DFT results

crystal & symmetry & case & theory & calculated bandgap [eV] \\
\hline
AlGaAs2 & F-43m & - & PBE0@PBE & 1.98 \\
Sn4S5Se3 & - & sheet & LDA & 0.92 \\